{"compound": "a-GaZnO (Ga:Zn = 1:1)", "system": "O atom (bonded to 2 Ga and 1 Zn; 1.59 Å from the defect) at interstitial H (charge -1; as a hydroxyl; nearest metals Ga at 2.4 Å, Zn at 2.5 Å, Zn at 2.5 Å, Ga at 2.8 Å and Ga at 3.0 Å)", "method": "LAK on r²SCAN geometries", "remark": "such values missed their lab check; a learned potential made the glass; metals trap two of the electrons", "¹⁷O quadrupole coupling constant (C_Q) [MHz]": 3.28}
{"compound": "a-GaZnO (Ga:Zn = 1:5)", "system": "O atom (bonded to 1 Ga and 3 Zn at 1.86 to 2.15 Å), undefected host, quenched structure no. 3", "method": "DFT (r2SCAN)", "remark": "such values missed their lab check; a learned potential made the glass", "¹⁷O quadrupole coupling constant (C_Q) [MHz]": 3.15, "EFG asymmetry parameter η": 0.51}
{"compound": "a-InGaO (In:Ga = 3:1)", "system": "O atom (bonded to 1 In and 2 Ga; to 3 In and 1 Ga without the defect; 1.88 Å from the defect) at an O vacancy (charge +2; the missing O was bonded to 2 In and 2 Ga; nearest metals Ga at 2.0 Å, Ga at 2.1 Å, In at 2.6 Å, In at 2.7 Å and In at 3.6 Å)", "method": "LAK on r²SCAN geometries", "remark": "such values missed their lab check; a learned potential made the glass", "¹⁷O quadrupole coupling constant (C_Q) [MHz]": 5.53}
{"compound": "amorphous In-Zn oxide (In:Zn = 2:1)", "system": "O atom (bonded to 4 In; 3.18 Å from the defect) at an O vacancy holding one H (charge +1; as H on metal; the missing O was bonded to 3 In; nearest metals In at 2.1 Å, In at 2.2 Å, In at 2.5 Å, Zn at 3.1 Å and Zn at 3.1 Å)", "method": "LAK on r²SCAN geometries", "remark": "such values missed their lab check; a learned potential made the glass", "¹⁷O quadrupole coupling constant (C_Q) [MHz]": 3.15}
{"compound": "a-InGaO (In:Ga = 2:1)", "system": "O atom (bonded to 3 In at 2.00 to 2.19 Å), undefected host, quenched structure no. 8", "method": "HSE06 on r²SCAN geometries", "remark": "such values missed their lab check; a learned potential made the glass", "¹⁷O quadrupole coupling constant (C_Q) [MHz]": 4.96}
{"compound": "a-InGaO (In:Ga = 1:2)", "system": "O atom (bonded to 1 In and 2 Ga; 3.64 Å from the defect) at an O vacancy (charge 0; the missing O was bonded to 2 In and 2 Ga; nearest metals In at 1.8 Å, Ga at 2.1 Å, Ga at 2.1 Å, In at 2.6 Å and Ga at 3.3 Å)", "method": "HSE06 on r²SCAN geometries", "remark": "such values missed their lab check; a learned potential made the glass", "¹⁷O quadrupole coupling constant (C_Q) [MHz]": 7.02}
{"compound": "a-GaZnO (Ga:Zn = 5:1)", "system": "O atom (bonded to 3 Ga; 3.22 Å from the defect) at an O vacancy (charge 0; the missing O was bonded to 3 Ga; nearest metals Ga at 1.2 Å, Ga at 1.7 Å, Ga at 2.6 Å, Ga at 3.1 Å and Ga at 3.1 Å)", "method": "HSE06 on r²SCAN geometries", "remark": "such values missed their lab check; a learned potential made the glass; includes a lasting rearrangement of the glass", "¹⁷O quadrupole coupling constant (C_Q) [MHz]": 5.77}
{"compound": "a-InGaO (In:Ga = 1:5)", "system": "O atom (bonded to 4 Ga; 3.25 Å from the defect) at an O vacancy holding two H (charge +2; as one H on metal and a hydroxyl; the missing O was bonded to 1 In and 2 Ga; nearest metals Ga at 1.8 Å, Ga at 1.9 Å, In at 2.3 Å, Ga at 3.1 Å and Ga at 3.3 Å)", "method": "LAK on r²SCAN geometries", "remark": "such values missed their lab check; a learned potential made the glass", "¹⁷O quadrupole coupling constant (C_Q) [MHz]": -2.96}
{"compound": "a-InZnO (In:Zn = 5:1)", "system": "O atom (bonded to 4 In; 2.91 Å from the defect) at an O vacancy holding one H (charge +1; as H on metal; the missing O was bonded to 3 In; nearest metals In at 1.9 Å, In at 2.0 Å, In at 2.1 Å, In at 3.6 Å and In at 3.7 Å)", "method": "DFT (r2SCAN)", "remark": "such values missed their lab check; a learned potential made the glass; the sign means little, as η is near 1", "¹⁷O quadrupole coupling constant (C_Q) [MHz]": -2.95, "EFG asymmetry parameter η": 0.90}
{"compound": "amorphous-phase In2O3", "system": "O atom (bonded to 4 In at 2.10 to 2.49 Å) (the lower in coupling of 2 such), undefected host, quenched structure no. 6", "method": "DFT (r2SCAN)", "remark": "such values missed their lab check; a learned potential made the glass", "¹⁷O quadrupole coupling constant (C_Q) [MHz]": 2.42, "EFG asymmetry parameter η": 0.80}
{"compound": "amorphous In-Zn oxide (In:Zn = 1:3)", "system": "O atom (bonded to 5 Zn; 2.96 Å from the defect) at interstitial H (charge -1; as H on metal; nearest metals Zn at 1.5 Å, Zn at 1.8 Å, Zn at 2.1 Å, Zn at 2.7 Å and Zn at 3.1 Å)", "method": "LAK on r²SCAN geometries", "remark": "such values missed their lab check; a learned potential made the glass; usually not the lowest form at this charge", "¹⁷O quadrupole coupling constant (C_Q) [MHz]": 1.77}
{"compound": "amorphous Ga-Zn oxide (Ga:Zn = 1:2)", "system": "O atom (bonded to 2 Ga and 2 Zn at 1.87 to 2.19 Å), defect-free, quenched sample 3", "method": "DFT (r2SCAN)", "remark": "such values missed their lab check; a learned potential made the glass", "¹⁷O quadrupole coupling constant (C_Q) [MHz]": 1.97, "EFG asymmetry parameter η": 0.37}
{"compound": "amorphous indium gallium zinc oxide with an atomic ratio of In:Ga:Zn = 1:3:2", "system": "O atom (neighbours Ga at 1.91 Å (which has 5 O), Ga at 1.92 Å (4 O), Zn at 1.97 Å (4 O), Ga at 2.28 Å (5 O); 3.67 Å from the defect) at interstitial H (charge -1; as H on metal; nearest metals Ga at 1.8 Å, Zn at 1.8 Å, Zn at 2.8 Å, In at 2.9 Å and Ga at 3.1 Å)", "method": "HSE06 on r²SCAN geometries", "remark": "such values missed their lab check; a learned potential made the glass; usually not the lowest form at this charge; the sign means little, as η is near 1", "¹⁷O quadrupole coupling constant (C_Q) [MHz]": 3.60, "EFG asymmetry parameter η": 0.94}
{"compound": "underdense amorphous InGaZnO4 of density 5.24 g/cm³", "system": "O atom (bonded to 2 In and 1 Zn; 3.72 Å from the defect) at interstitial H (charge +1; as a hydroxyl; nearest metals Zn at 2.5 Å, Zn at 2.6 Å, Ga at 3.3 Å, Zn at 3.4 Å and In at 3.4 Å)", "method": "HSE06 on r²SCAN geometries", "remark": "such values missed their lab check; a learned potential made the glass; includes a lasting rearrangement of the glass; the sign means little, as η is near 1", "¹⁷O quadrupole coupling constant (C_Q) [MHz]": 5.66}
{"compound": "amorphous In-Ga-Zn oxide (In:Ga:Zn = 1:1:4)", "system": "O atom (bonded to 4 Zn at 1.89 to 2.06 Å), defect-free, quenched sample 5", "method": "HSE06 on r²SCAN geometries", "remark": "such values missed their lab check; a learned potential made the glass", "¹⁷O quadrupole coupling constant (C_Q) [MHz]": 1.13}
{"compound": "amorphous In-Ga-Zn oxide (In:Ga:Zn = 1:1:2)", "system": "O atom (bonded to 2 Ga and 1 Zn; 3.10 Å from the defect) at an O vacancy (charge +2; the missing O was bonded to 4 Zn; nearest metals Zn at 2.2 Å, Zn at 2.5 Å, Zn at 2.6 Å, Ga at 3.3 Å and Ga at 3.6 Å)", "method": "DFT (r2SCAN)", "remark": "such values missed their lab check; a learned potential made the glass", "¹⁷O quadrupole coupling constant (C_Q) [MHz]": 5.41, "EFG asymmetry parameter η": 0.06}
{"compound": "a-GaZnO (Ga:Zn = 2:1)", "system": "O atom (bonded to 3 Ga; 3.40 Å from the defect) at an O vacancy holding one H (charge -1; as H on metal; the missing O was bonded to 2 Ga and 1 Zn; nearest metals Ga at 1.6 Å, Zn at 1.8 Å, Ga at 3.1 Å, Zn at 3.4 Å and Ga at 3.5 Å)", "method": "HSE06 on r²SCAN geometries", "remark": "such values missed their lab check; a learned potential made the glass; metals trap two of the electrons", "¹⁷O quadrupole coupling constant (C_Q) [MHz]": 5.33}
{"compound": "amorphous In-Ga-Zn oxide (In:Ga:Zn = 5:1:6)", "system": "O atom (bonded to 2 In, 1 Ga and 1 Zn at 1.84 to 2.22 Å), defect-free, quenched sample 6", "method": "DFT (r2SCAN)", "remark": "such values missed their lab check; a learned potential made the glass", "¹⁷O quadrupole coupling constant (C_Q) [MHz]": -3.22, "EFG asymmetry parameter η": 0.25}
{"compound": "amorphous indium gallium zinc oxide with an atomic ratio of In:Ga:Zn = 3:1:1", "system": "O atom (bonded to 2 In and 2 Zn at 1.98 to 2.13 Å), undefected host, quenched structure no. 5", "method": "DFT (r2SCAN)", "remark": "such values missed their lab check; a learned potential made the glass", "¹⁷O quadrupole coupling constant (C_Q) [MHz]": -1.87, "EFG asymmetry parameter η": 0.23}
{"compound": "amorphous indium gallium zinc oxide with an atomic ratio of In:Ga:Zn = 2:1:2", "system": "O atom (bonded to 2 In and 1 Ga; 3.77 Å from the defect) at interstitial H (charge +1; as a hydroxyl; nearest metals In at 2.5 Å, In at 2.5 Å, In at 2.7 Å, Zn at 3.0 Å and In at 3.3 Å)", "method": "LAK on r²SCAN geometries", "remark": "such values missed their lab check; a learned potential made the glass", "¹⁷O quadrupole coupling constant (C_Q) [MHz]": 4.33}
{"compound": "amorphous indium gallium zinc oxide with an atomic ratio of In:Ga:Zn = 5:1:3", "system": "O atom (neighbours Zn at 1.91 Å (which has 4 O), In at 2.08 Å (5 O), Zn at 2.21 Å (4 O), In at 2.25 Å (6 O); 2.56 Å from the defect) at an O vacancy holding one H (charge -1; as H on metal; the missing O was bonded to 3 In and 1 Zn; nearest metals In at 1.6 Å, In at 2.0 Å, Zn at 2.1 Å, In at 2.7 Å and In at 3.4 Å)", "method": "LAK on r²SCAN geometries", "remark": "such values missed their lab check; a learned potential made the glass; it may ionize in a larger cell; metals trap two of the electrons, and in HSE06 such forms are almost never as stable as charge +1; the sign means little, as η is near 1", "¹⁷O quadrupole coupling constant (C_Q) [MHz]": -4.39, "EFG asymmetry parameter η": 0.97}
{"compound": "a-InZnO (In:Zn = 1:5)", "system": "O atom (bonded to 4 Zn; 2.58 Å from the defect) at an O vacancy holding two H (charge +2; as one H on metal and a hydroxyl; the missing O was bonded to 4 Zn; nearest metals Zn at 1.9 Å, Zn at 2.0 Å, Zn at 2.2 Å, Zn at 2.4 Å and Zn at 2.7 Å)", "method": "DFT (r2SCAN)", "remark": "such values missed their lab check; a learned potential made the glass", "¹⁷O quadrupole coupling constant (C_Q) [MHz]": -2.95, "EFG asymmetry parameter η": 0.66}
{"compound": "amorphous indium gallium zinc oxide with an atomic ratio of In:Ga:Zn = 2:1:3", "system": "O atom (bonded to 2 In and 2 Zn; 3.97 Å from the defect) at interstitial H (charge -1; as H on metal; nearest metals Zn at 1.6 Å, Zn at 1.7 Å, Ga at 2.5 Å, Zn at 2.5 Å and Ga at 3.0 Å)", "method": "HSE06 on r²SCAN geometries", "remark": "such values missed their lab check; a learned potential made the glass; usually not the lowest form at this charge", "¹⁷O quadrupole coupling constant (C_Q) [MHz]": 3.14}
{"compound": "amorphous In-Ga-Zn oxide (In:Ga:Zn = 3:2:1)", "system": "O atom (bonded to 2 In and 1 Ga; 3.27 Å from the defect) at an O vacancy holding two H (charge 0; as two H on metals; the missing O was bonded to 2 In and 1 Ga; nearest metals Ga at 2.0 Å, In at 2.0 Å, In at 2.2 Å, Ga at 3.2 Å and Ga at 3.4 Å)", "method": "DFT (r2SCAN)", "remark": "such values missed their lab check; a learned potential made the glass", "¹⁷O quadrupole coupling constant (C_Q) [MHz]": 5.70, "EFG asymmetry parameter η": 0.25}